Calculated properties

| Compound | Case | Method | Remark | q_Bader(Zr) [e] | Total ligand charge from Bader analysis [e] | Displacement of the Zr atom toward the vacuum [Å] | Shortest Zr–surface bond length [Å] | Number of surface atoms still bonded to the Zr atom |
|---|---|---|---|---|---|---|---|---|
| amorphous ZrF4 | top Zr atom (originally bonded to 6 F) carrying 3 Br (the surface has 3 F fewer), 1.39 nm² cell | r2SCAN+rVV10 | a state may be metastable; one site of one small amorphous model | 2.52 | -1.60 | 0.24 | 2.04 | 4 |